hybrid DFT (HSE06) run on ordered Mg0.75Hg0.25Se in Pmn2_1, (110)-oriented surface, top layer HgSe, then MgSe, from the bulk band edges finished: ionisation energy = 6.65 eV
hybrid DFT (HSE06) run on Ag1 In1 Mg2 Se4 in Cm, (001)-oriented surface, top layer Mg, then Se, from the bulk band edges finished: ionisation energy = 5.31 eV
hybrid DFT (HSE06) run on K2MnF6 (potassium hexafluoromanganate) in P6_3mc, (11-20)-oriented surface, top layer 2 F, then K2MnF2, from the bulk band edges finished: ionisation energy = 10.27 eV
DFT (r2SCAN) run on In3 Rb2 in I4/mmm, (110)-oriented surface, top layer Rb, then In, from the bulk band edges finished: ionisation energy = 2.17 eV
hybrid DFT (HSE06) run on HoVO4 (holmium orthovanadate) in I4_1/amd, (100)-oriented surface, top layer O, then HoVO2, from the bulk band edges (remark: 4f levels left out) finished: ionisation energy = 8.76 eV
hybrid DFT (HSE06) run on Ba1 F6 Mn1 Zn1 in P312, (10-10)-oriented surface, top layer 2 F, then Mn, from the bulk band edges finished: ionisation energy = 6.60 eV
DFT (r2SCAN) run on MgVO3 in Cmcm, (111) surface, ending in O over O and MgV, from the bulk band edges finished: ionisation energy = 4.55 eV
hybrid DFT (HSE06) run on gamma-copper(II) molybdate, (010)-oriented surface, top layer O, then O, Cu, MoO and O, from the bulk band edges finished: ionisation energy = 8.04 eV
hybrid DFT (HSE06) run on ordered Mg0.25Cd0.25Zn0.5S in I-42m, (110)-oriented surface, top layer MgCdS2, then Zn2S2, from the bulk band edges finished: ionisation energy = 6.62 eV
hybrid DFT (HSE06) run on BiCrO4F in C2/m, (110) surface, ending in half a plane of O over half a plane of O and Cr, from the bulk band edges finished: ionisation energy = 9.10 eV
hybrid DFT (HSE06) run on Ca1 Cu1 Se3 Y1 in Cmcm, (011)-oriented surface, top layer Cu, then Se, from the bulk band edges finished: ionisation energy = 6.14 eV
hybrid DFT (HSE06) run on Ga2GeO4 in Ama2, (120) surface, ending in half a plane of O over O and Ga, from the bulk band edges finished: ionisation energy = 7.31 eV
DFT (r2SCAN) run on Ag1 F4 O1 V1 in P2_1/c, (100)-oriented surface, top layer F, then AgO, from the bulk band edges finished: ionisation energy = 7.06 eV
DFT (r2SCAN) run on HfTi2Pd4Sb4 in I-42m, (101) surface, ending in Pd over TiSb, from the bulk band edges finished: ionisation energy = 4.43 eV
hybrid DFT (HSE06) run on H13 Li1 Mg4 Os2 in P6_3/mmc, (0001)-oriented surface, top layer MgH3, then Os, from the bulk band edges finished: ionisation energy = 5.95 eV
DFT (r2SCAN) run on Cu1 Dy1 Eu1 S3 in Pnma, (001)-oriented surface, top layer a half layer of Eu, then S, from the bulk band edges (remark: 4f levels left out) finished: ionisation energy = 2.36 eV
hybrid DFT (HSE06) run on Ca1 Ir1 O6 Sr3 in R-3c, (02-21)-oriented surface, top layer O, then SrCaO (out of SrCaO2) and O, from the bulk band edges finished: ionisation energy = 3.62 eV
hybrid DFT (HSE06) run on Al1 B6 Bi1 O18 Sr6 in R-3, (10-11)-oriented surface, top layer a half layer of AlO2, then O, from the bulk band edges finished: ionisation energy = 7.39 eV
DFT (r2SCAN) run on As2 Mn2 Sr1 in I4/mmm, (103)-oriented surface, top layer Mn, then As, from the bulk band edges finished: ionisation energy = 3.71 eV
hybrid DFT (HSE06) run on ordered InAs0.75P0.25 in P-43m, (110)-oriented surface, top layer In2As2, then In2AsP, from the bulk band edges finished: ionisation energy = 5.30 eV
hybrid DFT (HSE06) run on Cu1 La1 P2 Zn1 in P3m1, (10-12)-oriented surface, top layer P, then LaCu, from the bulk band edges finished: ionisation energy = 3.92 eV
hybrid DFT (HSE06) run on ordered Sn0.75Ge0.25Te in R3m, (11-20)-oriented surface, top layer a half layer of Sn2Te2, then SnGeTe2, from the bulk band edges finished: ionisation energy = 4.12 eV
hybrid DFT (HSE06) run on AgInGa4Te8 in C2, (001) surface, ending in Te over Ga, Te and Te, from the bulk band edges finished: ionisation energy = 5.24 eV
DFT (r2SCAN) run on Mo1 O6 P1 Tl1 in Fddd, (010)-oriented surface, top layer 2 O, then 4 O, from the bulk band edges finished: ionisation energy = 6.88 eV